crystal  symmetry  functional  color coordinate L*  a* value  b*  metric chroma C*ab
cubic Cr₃Rh  No. 223  r2SCAN meta-GGA  81  0.00  0.00  0.00
rhombohedral Sc₃Ni₇Zn₂  No. 166  r2SCAN meta-GGA  82  4  4  6